1. Si on Ru's site in a stack of amorphous Al2O3 between Ru(0001) electrodes, in the electrode's outer plane at interface 1, at a site bonded to 1 O + 9 Ru, 10.5×10¹³ per cm²: GGA-PBEsol (remark: one site in one model) silicon Bader charge 1.09 e
2. luzonite-type Ga₃AlAs₄, Siᵢ, ordered alloy: r2SCAN meta-GGA Bader charge on Si for defect charge state q = +2 0.35 e, Bader charge on Si for defect charge state q = 0 0.28 e, Bader charge on Si for defect charge state q = -2 0.42 e